{"formula": "F-terminated diamond(111) with a ZrMo2 overlayer", "xc": "r2SCAN", "interfacial energy per unit area (γ_int) [J/m²]": -3.33}
{"formula": "R-3 Pd20Te7(01-12) on Fd-3m Ge(100)", "xc": "r2SCAN+rVV10 with HSE06 band edges", "remark": "this method failed a lab check: a barrier's change between two metals on one substrate", "n-SBH [eV]": 0.66, "p-SBH [eV]": 0.01}
{"formula": "Co(0001) [P63/mmc] covered by La(111) [Fm-3m]", "xc": "r2SCAN+rVV10", "work of interfacial separation [J/m²]": 3.15, "shortest nearest-neighbor distance across the interface [angstrom]": 2.67, "ΔΦ (La relative to Co) [eV]": -1.72}
{"formula": "GaN(110) [F-43m] covered by NbAu2(11-20) [P6/mmm]", "xc": "r2SCAN+rVV10", "shortest nearest-neighbor distance across the interface [angstrom]": 1.95, "potential step due to the interface dipole [eV]": 0.47}
{"formula": "GaAs(001) with a Ni2Ge overlayer", "xc": "r2SCAN with HSE06 band edges", "remark": "this method failed a lab check: a barrier's change between two contacts on one III–V crystal; this method failed a lab check: a barrier's change between two nitrides or other such compounds on Si or Ge", "n-SBH [eV]": 0.61, "p-SBH [eV]": 0.61}
{"formula": "LaSe(100) [Fm-3m]/BaSiF6(10-10) [R-3m]", "xc": "r2SCAN+rVV10 with HSE06 band edges", "remark": "this method failed a lab check: a barrier's change between two metals on one substrate", "n-SBH [eV]": 1.96, "p-SBH [eV]": 8.36}
{"formula": "Ba3P4(110) [Fdd2] covered by GeO2(110) [P42/mnm]", "xc": "r2SCAN+rVV10", "work of interfacial separation [J/m²]": 1.10, "shortest nearest-neighbor distance across the interface [angstrom]": 2.59}
{"formula": "ZnAl2Se4(100) [I-4] covered by Fe(100) [Im-3m]", "xc": "r2SCAN+rVV10", "remark": "this method failed a lab check: work of separation", "work of interfacial separation [J/m²]": 1.39}
{"formula": "O-terminated diamond(001) with a TaNi3 overlayer", "xc": "r2SCAN with HSE06 band edges", "remark": "this method failed its lab check", "n-SBH [eV]": 3.19, "p-SBH [eV]": 2.10}
{"formula": "BaS(100) [Fm-3m] covered by AlGaN2(010) [Pmc21] [wurtzite (10-10)]", "xc": "r2SCAN+rVV10", "work of interfacial separation [J/m²]": 0.71, "shortest nearest-neighbor distance across the interface [angstrom]": 2.43, "potential step due to the interface dipole [eV]": 1.55}
{"formula": "Ge/Si0.59375Ge0.34375Sn0.0625 interface, pseudomorphic on Si(110)", "xc": "HSE06 with spin–orbit coupling", "conduction-band offset (Si0.59375Ge0.34375Sn0.0625 minus Ge) [eV]": -0.199, "valence-band offset (Ge minus Si0.59375Ge0.34375Sn0.0625) [eV]": 0.503, "computed bandgap of Ge [eV]": 0.173, "computed bandgap of Si0.59375Ge0.34375Sn0.0625 [eV]": 0.477}
{"formula": "Rh(001) on AlF3(01−12) (rhombohedral trifluoride structure)", "xc": "r2SCAN+rVV10", "equilibrium interfacial distance d0 [angstrom]": 1.96}
{"formula": "Ga2AsSb(001) with a Mg2Au overlayer", "xc": "r2SCAN with HSE06 band edges", "remark": "this method failed its lab check", "n-SBH [eV]": -0.04, "p-SBH [eV]": 0.45}
{"formula": "BaTiO3(100) [Amm2] on GeTe(100) [Fm-3m]", "xc": "r2SCAN+rVV10 with HSE06 band edges", "valence-band offset (BaTiO3 minus GeTe) [eV]": -2.18, "conduction-band offset (BaTiO3 minus GeTe) [eV]": 1.06}
{"formula": "Ba2ZnAs2(110) [Ibam] on Cu3PSe4(010) [Pmn21]", "xc": "r2SCAN+rVV10 with HSE06 band edges", "valence-band offset (Ba2ZnAs2 minus Cu3PSe4) [eV]": 0.76, "conduction-band offset (Ba2ZnAs2 minus Cu3PSe4) [eV]": 0.80}
{"formula": "AlP/GaP0.9375Sb0.0625 interface, pseudomorphic on AlP(110)", "xc": "HSE06 with spin–orbit coupling", "conduction-band offset (GaP0.9375Sb0.0625 minus AlP) [eV]": 0.545, "valence-band offset (AlP minus GaP0.9375Sb0.0625) [eV]": -0.852, "computed bandgap of AlP [eV]": 2.250, "computed bandgap of GaP0.9375Sb0.0625 [eV]": 1.943}
{"formula": "Fm-3m MnSe(100) on P-4m2 Ga2AsP(001) [zincblende (100)]", "xc": "r2SCAN+rVV10 with HSE06 band edges", "valence-band offset (MnSe minus Ga2AsP) [eV]": -0.37, "conduction-band offset (MnSe minus Ga2AsP) [eV]": 0.07}
{"formula": "Pbcn BiVO4(010) on R-3c GaF3(01-12)", "xc": "r2SCAN+rVV10 with HSE06 band edges", "valence-band offset (BiVO4 minus GaF3) [eV]": 2.85, "conduction-band offset (BiVO4 minus GaF3) [eV]": -1.37}
{"formula": "InP(110) [F-43m] on AlGaAs2(100) [P-4m2] [zincblende (110)]", "xc": "r2SCAN+rVV10 with HSE06 band edges", "remark": "not checked against measurements", "valence-band offset (InP minus AlGaAs2) [eV]": -0.16, "conduction-band offset (InP minus AlGaAs2) [eV]": -0.52}
{"formula": "Ge(001) with a Pt5Ga3 overlayer", "xc": "r2SCAN with HSE06 band edges", "remark": "this method failed its lab check", "n-SBH [eV]": 0.58, "p-SBH [eV]": 0.07}
{"formula": "Ga0.5Si0.5O1.27N0.32/4H-SiC", "xc": "r2SCAN", "remark": "a learned potential made the glass", "insulator density [g/cm^3]": 3.398, "insulator's high-frequency relative permittivity ε∞": 2.878}
{"formula": "Ga2AsP(110) with a NiGe overlayer", "xc": "r2SCAN", "interfacial energy per unit area (γ_int) [J/m²]": 1.15}
{"formula": "Ba2ZrO4(001) [I4/mmm] covered by Ru(10-10) [P63/mmc]", "xc": "r2SCAN+rVV10", "remark": "this method failed a lab check: work of separation", "work of interfacial separation [J/m²]": 1.74}
{"formula": "interface between Cr(110) and YF3(010)", "xc": "r2SCAN+rVV10 with HSE06 band edges", "n-SBH [eV]": 3.16}